Calculated properties

gaseous Cu(acac)(PF3), name: (acetylacetonato)(trifluorophosphine)copper | binary-encounter-Bethe (BEB) theory on G0W0 levels//ωB97X-D3(BJ) (remark: not checked against measurements) | Maxwellian electron-impact ionization rate coefficient at Te = 2 eV 6e-16 m³/s | Maxwellian electron-impact ionization rate coefficient at Te = 3 eV 4.3e-15 m³/s | Maxwellian electron-impact ionization rate coefficient at Te = 5 eV 2.7e-14 m³/s | Maxwellian electron-impact ionization rate coefficient at Te = 10 eV 1.5e-13 m³/s
(2×1)-reconstructed Si(100) carrying one H on every dimer atom, etch step (*Si)SiBr3 + Br(g) → *Si• + SiBr4(g) (Br• breaking the last Si-Si back bond; once the site has reacted with 2 HBr), surface area of 1.18 nm² per cell | HSE06-D3(BJ)//r2SCAN+rVV10 (remark: not checked against measurements; the path was followed in a higher electronic state; without the halogen atom's spin-orbit coupling) | reaction energy to the adsorbed products, referenced to the separated reactants, excluding desorption -1.85 eV